* Sc3ZnO [Cmcm]: r2SCAN width of hyperbolic range 0.00 eV, mean interband ε2 from 800 to 2500 nm 30